Computed values

Formula & Symmetry & Method & net magnetization [μ_B/atom] \\
\hline
Ni$_{3}$Pd$_{3}$Co$_{2}$ & Pmmm, no. 47 & GAM & 0.91 \\